formula, symmetry, system, theory, computed energy band gap [eV]
CaV2O6(110) surface, C2/c, 14.0 Å thick, HSE, 4.61